First-principles data

an IrTaSi2(110) slab (#31) (thickness t = 10.0 Å) was studied in revPBE, where its density of states within about 0.2 eV of the Fermi level equals 0.460 states/eV per atom.
a Cu2NiCo(100) slab (#119) (thickness t = 7.1 Å) was studied in DFT (PBEsol), where its net magnetic moment equals 0.55 μB/atom.
Cu3Co (#221) was studied in MEAM (force field), where its longitudinal speed of sound in a polycrystal equals 5.204 km/s, its transverse speed of sound in a polycrystal equals 2.705 km/s and its elastic Debye temperature equals 396.0 K.
Within optB88-vdW, a hcp copper(0001) slab (thickness t = 12.3 Å) is found to have a surface energy of 1.44 J/m2. When Cu (Fm-3m) is measured, the mean surface energy is 1.67 J/m² (near melting point).
Within DFT-LDA, Sb2Se2S (#62) is found to have a hole mass (harmonic mean over directions) of 0.459 m_e.
Within vdW-DF, a (110)-oriented slab of nickel monoaluminide (with a thickness of about 12 Å) is found to have a computed band gap of 0.00 eV.
Within PET-MAD-S 1.6 (machine-learned potential), B at the C position (BC) (next to 6 Ta) in tetratantalum hafnium pentacarbide (#12) (substituted fraction x = 1/15) is found to have a substitution energy of -0.19 eV.
Within DFT-LDA, an aluminum nitride(110) slab (#216) (thickness t = 13.8 Å) is found to have an ionization energy of 5.86 eV. In experiments on AlN (P63mc), the ionisation energy is 9.5 eV (air-exposed epitaxial film, unchanged after sputter and anneal, synchrotron ARUPS).